gamma-CsPbI<sub>3</sub> (space group Pnma, no. 62) by HSE -> calculated minimum vertical gap between the valence and conduction bands 2.31 eV, calculated E<sub>g</sub>^SOC 1.18 eV, calculated minimum direct band gap with spin-orbit coupling 1.18 eV
CeIn<sub>2</sub>GaCl<sub>6</sub> (space group P2<sub>1</sub>/c, no. 14) by r2SCAN+U -> first-neighbor distance r(Ce–Cl) 2.76 Å, first-neighbor distance r(Ga–Cl) 2.99 Å, first-neighbor distance r(In–Cl) 3.02 Å